{"formula": "InGaZnO₄ in a low-density amorphous state at 4.75 g/cm³", "case": "In atom (neighbours O at 2.06, 2.09, 2.11 and 2.12 Å; nearest metal Ga at 3.12 Å; 2.24 Å from the defect) at an O vacancy (charge +1; the missing O was bonded to 3 In; nearest metals In at 2.0 Å, In at 2.2 Å, In at 2.3 Å, Ga at 3.3 Å and Ga at 3.7 Å)", "xc": "r2SCAN", "remark": "not checked against measurements; a learned potential made the glass; this method's Ga and In couplings were 30 to 70% too small in two measured radicals; the isotropic part lacks core polarization; this form is never the stable one in HSE06", "Fermi contact term for ¹¹⁵In [MHz]": 461, "¹¹⁵In A-tensor principal value (smallest by absolute value) [MHz]": 447, "A_mid(¹¹⁵In) (hyperfine principal value of intermediate magnitude) [MHz]": 449, "A_max(¹¹⁵In) (hyperfine principal value of largest magnitude) [MHz]": 488}